crystal	case	method	remark	result
bare Cu(111)	one impact of a neutral 50 eV Ar atom, incident along the normal, aimed at a point 0.1 Å from the highest Cu atom, on a line that passes 0.10 Å from Cu at the top and 1.36 Å from Cu 2.1 Å below the top, slab at 0 K	DFT (r2SCAN)	not checked against measurements; a longer run might end differently; one trajectory, not a mean; too near zero to tell its sign	ΔE from the pre-impact slab and free projectile to the relaxed slab and everything that left it, at rest 0.09 eV
Si(100)-(2×1) bearing one Cl on each dimer atom, 6.8 per nm² of these then exchanged for F	one impact of a neutral 25 eV Ar atom, normal incidence, aim point 0.1 Å from the highest-lying Si, line–atom distances 0.59 Å (F, 1.5 Å above top) and 0.10 Å (Si, at top), 0 K slab	RPBE on r²SCAN geometries	not checked against measurements; one trajectory, not a mean	ΔE from the pre-impact slab and free projectile to the relaxed slab and everything that left it, at rest 3.24 eV
hydroxylated monoclinic HfO2(-111) with 2.3 terminal OH and 2.3 bridging OH per nm², after 3.1 exchanges per nm² of OH for Cl	one impact of a neutral 50 eV Ar atom, normal incidence, aimed 0.1 Å from the highest Hf atom, on a line passing 1.87 Å from O at the top and 0.10 Å from Hf 1.0 Å below the top, slab at 0 K	RPBE on r²SCAN geometries	not checked against measurements; the pseudopotentials make the closest collision's repulsion too high; one trajectory, not a mean; too near zero to tell its sign	ΔE from the pre-impact slab and free projectile to the relaxed slab and everything that left it, at rest 0.12 eV
single layer of MoS2	one impact of a neutral 25 eV Ar atom, θin = 0°, aimed 0.1 Å from the topmost atom, here S, along a line 0.10 Å from S in the top level and 1.73 Å from Mo 1.6 Å below the top level, surface at 0 K	RPBE on r²SCAN geometries	not checked against measurements; one trajectory, not a mean	ΔE from the pre-impact slab and free projectile to the relaxed slab and everything that left it, at rest 5.09 eV
single layer of WS2	one impact of a neutral 35 eV Ar atom, θin = 0°, aimed 0.1 Å from the topmost atom, here S, along a line 0.10 Å from S in the top level and 1.73 Å from W 1.6 Å below the top level, surface at 0 K	r²SCAN+rVV10 on r²SCAN geometries	not checked against measurements; one trajectory, not a mean	ΔE from the pre-impact slab and free projectile to the relaxed slab and everything that left it, at rest 12.15 eV
clean (100) surface of tungsten	one impact of a neutral 25 eV He atom, incidence along the surface normal, lateral distance 1.45 Å to an W atom at the top and 1.35 Å to an W atom 1.5 Å below the top, slab temperature 0 K	PBEsol on r²SCAN geometries	not checked against measurements; a longer run might end differently; one trajectory, not a mean	lasting energy change of the relaxed slab holding the He and whatever left it, at rest, relative to the untouched slab and the free projectile 5.69 eV
clean (0001) surface of ruthenium	one impact of a neutral 5 eV Cl atom, normal impact on a slab at 0 K, aimed 0.1 Å away from the topmost Ru, with a top Ru atom 0.10 Å off the incident axis and another Ru, 2.0 Å deep, 1.48 Å off it	r²SCAN+rVV10 on r²SCAN geometries	not checked against measurements; one trajectory, not a mean	lasting energy change of the relaxed slab holding the Cl and whatever left it, at rest, relative to the untouched slab and the free projectile -4.09 eV
restructured model of amorphous Si3N4 containing NH2 and NH	one impact of a neutral 5 eV O atom, normal incidence, impact line 1.12 Å from a N atom 4.2 Å below the top and 0.41 Å from a Si atom 5.2 Å below the top, slab at 0 K	DFT (r2SCAN)	not checked against measurements; one trajectory, not a mean; a learned potential made the glass	lasting energy change of the relaxed slab holding the O and whatever left it, at rest, relative to the untouched slab and the free projectile -1.46 eV